## monoclinic HfO2 (P21/c), Bi on Hf's site, charge -1, atom: Bi with 7 O at 2.17 to 2.49 Å, part of the defect
HSE06 ΔSCF on r2SCAN geometries results
remark: such values missed their lab check, which had only other elements; the frozen core may make Bi's shifts too large
Bi 4f core-level binding energy shift relative to substitutional Bi on the Hf site in charge state +1: -1.68 eV

## beta-Si3N4 (P63/m), Bi on Si's site, charge +1, atom: Bi with 4 N at 2.02 to 2.04 Å, part of the defect
r2SCAN ΔSCF results
remark: such values missed their lab check, which had only other elements; the frozen core may make Bi's shifts too large
Bi 4f core-level binding energy shift relative to substitutional Bi on the Si site in charge state -1: 2.03 eV
initial-state component of the Bi 4f XPS chemical shift, referenced to bismuth substituting for silicon in the -1 charge state: 2.21 eV
final-state contribution to the Bi 4f core-level shift relative to Bi on the Si site in charge state -1: -0.18 eV

## diamond cubic silicon (Fd-3m, #227), Bi_Si-N_Si, charge 0, atom: Bi with 3 Si at 2.63 Å and 1 N at 2.97 Å, part of the defect
r2SCAN ΔSCF results
remark: such values missed their lab check, which had only other elements; one k-point can split like atoms by about 0.3 eV; the frozen core may make Bi's shifts too large
Bi 4f core-level binding energy shift relative to substitutional Bi on the Si site in charge state +1: -1.01 eV
initial-state component of the Bi 4f XPS chemical shift, referenced to bismuth substituting for silicon in the +1 charge state: -0.99 eV
final-state contribution to the Bi 4f core-level shift relative to Bi on the Si site in charge state +1: -0.02 eV

## rutile stannic oxide (P42/mnm, #136), Bi_Sn center, charge -1, atom: Bi with 6 O at 2.22 to 2.27 Å, part of the defect
r2SCAN ΔSCF results
remark: such values missed their lab check, which had only other elements; the frozen core may make Bi's shifts too large
Bi 4f core-level binding energy shift relative to substitutional Bi on the Sn site in charge state +1: -2.30 eV
initial-state component of the Bi 4f XPS chemical shift, referenced to bismuth substituting for tin in the +1 charge state: -2.32 eV
final-state contribution to the Bi 4f core-level shift relative to Bi on the Sn site in charge state +1: 0.02 eV

## β-gallium(III) oxide, Bi_Ga center, charge 0, on the Ga site with 6 O at 1.94 to 2.07 Å, atom: Bi with 6 O at 2.22 to 2.37 Å, part of the defect
HSE06 ΔSCF on r2SCAN geometries results
remark: such values missed their lab check, which had only other elements; the frozen core may make Bi's shifts too large
Bi 4f core-level binding energy shift relative to substitutional Bi on the Ga site in charge state +2: -2.19 eV